{"formula": "gaseous ZnCl2 in the saturated vapor over solid ZnCl2", "case": "layered crystal, P42/nmc, 2 formula units in the primitive cell", "xc": "PBE0-D4//rev-vdW-DF2", "remark": "the same calculation in rev-vdW-DF2 missed its lab check on differences between like compounds; melting and decomposition are ignored", "mole fraction in the saturated vapor at a total pressure of 1 Torr": 0.99}